formula & symmetry & case & theory & remark & result \\
\hline
Mg$_3$LaAl$_8$ & #156 & - & r2SCAN+SOC & - & DOS near E$_F$ (about ±0.4 eV) 0.389 states/eV per atom \\
ScPd$_4$ZnInGa & #71 & - & DFT-PBEsol & - & DOS near E$_F$ (about ±0.4 eV) 0.371 states/eV per atom; energy relative to the composition-weighted average of ScPd$_4$ZnGa$_2$ and ScPd$_4$ZnIn$_2$ in their Immm forms 5.993 meV atom⁻¹ \\
Ba2SrCr2O8 & R3m & neutral Ba vacancy (6-fold site), 26-atom cell & DFT-PBEsol & - & DOS near E$_F$ (about ±0.4 eV) 0.401 states/eV per atom; spin polarisation of the electronic states near the Fermi level 57.30 %; total spin moment per cell 1.999 Bohr magnetons; max. atomic spin moment m$_s$ 0.683 Bohr magnetons \\
WAlO4 & Cmmm & B substituting for O (next to 1 Al and 2 W), 12.5% B & MN12-L & - & DOS near E$_F$ (about ±0.4 eV) 0.254 states/eV per atom \\
Pt$_3$In & #194 & - & DFT-HSE06 & - & DOS near E$_F$ (about ±0.4 eV) 0.570 states/eV per atom \\
Mg2Ga9Al & P4/mmm & neutral Mg vacancy, 24-atom cell & DFT-r2SCAN & - & DOS near E$_F$ (about ±0.4 eV) 0.357 states/eV per atom \\
Ba$_2$Pd$_6$BSb & #12 & neutral B-on-Pd antisite defect, 30 atoms per supercell & DFT-PBEsol & - & DOS near E$_F$ (about ±0.4 eV) 0.475 states/eV per atom \\
Hf$_3$Zr$_3$In & #176 & Pb at the In position, 1 of 4 replaced & r2SCAN+rVV10 & - & DOS near E$_F$ (about ±0.4 eV) 0.935 states/eV per atom \\
RhPt$_2$Zn$_4$ & #139 & - & DFT (LDA) & - & DOS near E$_F$ (about ±0.4 eV) 0.297 states/eV per atom \\
Heusler TiCo2Al & Fm-3m & Ta substituting for Co, 6.25% Ta & DFT-r2SCAN & doubtful & DOS near E$_F$ (about ±0.4 eV) 0.353 states/eV per atom; spin polarisation of the electronic states near the Fermi level 56.91 %; total spin moment per cell 10 Bohr magnetons; max. atomic spin moment m$_s$ 1.084 Bohr magnetons \\
CsCl-type RuSi & - & - & DFT-HSE06 & - & DOS near E$_F$ (about ±0.4 eV) 0.103 states/eV per atom \\
Ba2Pd3Ga4Sn & C222 & Al substituting for Ga (site 1 of 3), 1 in 12 & rev-vdW-DF2 & - & DOS near E$_F$ (about ±0.4 eV) 0.541 states/eV per atom \\
Ga2Al6N7P & P3m1 & Zn substituting for Ga (next to 1 N), 25% Zn & LAK & - & DOS near E$_F$ (about ±0.4 eV) 0.041 states/eV per atom \\
TiAuAl$_2$ & #123 & - & r2SCAN+SOC & - & DOS near E$_F$ (about ±0.4 eV) 0.438 states/eV per atom \\
Ba$_2$Au$_3$Ge & #25 & Pd at the Au position (next to 3 Au), doped with 4.17% palladium & vdW-DF3-opt1 & - & DOS near E$_F$ (about ±0.4 eV) 0.542 states/eV per atom \\
HfIrRhSn & #119 & - & DFT-PBEsol & doubtful: the average over energy may be far from the value at the Fermi level itself, and can even change the other way & DOS near E$_F$ (about ±0.4 eV) 0.428 states/eV per atom \\
La2Cu2O5 & P42/m & Hf substituting for La, 1 in 8 & WC & - & DOS near E$_F$ (about ±0.4 eV) 0.361 states/eV per atom \\
PdNiGe & #129 & Mg at the Pd position, 1 of 8 replaced & DFT-PBEsol & - & DOS near E$_F$ (about ±0.4 eV) 0.388 states/eV per atom \\
MnFe4Co3 & R-3m & neutral Mn vacancy, 32-atom cell & DFT-PBEsol & - & DOS near E$_F$ (about ±0.4 eV) 0.844 states/eV per atom; spin polarisation of the electronic states near the Fermi level 8.37 %; max. atomic spin moment m$_s$ 2.715 Bohr magnetons \\
Ta17NiB12 & Amm2 & - & r2SCAN+SOC & - & DOS near E$_F$ (about ±0.4 eV) 0.349 states/eV per atom \\
Ca2RhAgN & P4/mmm & Cd substituting for Ca, 1 in 12 & DFT (LDA) & - & DOS near E$_F$ (about ±0.4 eV) 0.384 states/eV per atom \\
Ta$_2$W$_2$Se$_7$Te & #6 & Sc at the Ta position (next to 5 Se and 1 Te), 1 of 4 replaced & r2SCAN+rVV10 & - & DOS near E$_F$ (about ±0.4 eV) 0.417 states/eV per atom \\
ScPd$_6$Sb & #123 & neutral Sc monovacancy, 32 atoms per supercell & r2SCAN+D3(BJ)-ATM & - & DOS near E$_F$ (about ±0.4 eV) 0.485 states/eV per atom \\
NbRh$_7$ & #225 & - & DFT-HSE06 & - & DOS near E$_F$ (about ±0.4 eV) 0.750 states/eV per atom \\
HfGa2-type TiAl$_2$ & - & - & HISS & - & DOS near E$_F$ (about ±0.4 eV) 0.309 states/eV per atom \\
CaCo$_3$B$_2$ & #191 & neutral C interstitial, 36 atoms per supercell & DFT-r2SCAN & - & DOS near E$_F$ (about ±0.4 eV) 0.393 states/eV per atom \\
V$_2$Mo$_7$ & #164 & neutral Mo-on-vanadium antisite defect, 36 atoms per supercell & r2SCAN+rVV10+SOC & - & DOS near E$_F$ (about ±0.4 eV) 0.527 states/eV per atom \\
Sr5Pd2Ag & Fmmm & neutral Ag-on-Pd antisite, 32-atom cell & DFT-r2SCAN & - & DOS near E$_F$ (about ±0.4 eV) 0.593 states/eV per atom \\
Mg$_3$Pd$_4$Sb & #166 & - & BEEF-vdW & - & DOS near E$_F$ (about ±0.4 eV) 0.306 states/eV per atom \\
Ag4Al3 & P1 & neutral B interstitial, 28-atom cell & r2SCAN+SOC & - & DOS near E$_F$ (about ±0.4 eV) 0.271 states/eV per atom \\
alpha-Nb$_2$C & #62 & B at the C position, 1 of 8 replaced & DFT-HSE06 & - & DOS near E$_F$ (about ±0.4 eV) 0.363 states/eV per atom \\
HgP$_2$ & #164 & neutral P monovacancy, 27 atoms per supercell & HSE06+D3(BJ) & - & DOS near E$_F$ (about ±0.4 eV) 0.149 states/eV per atom \\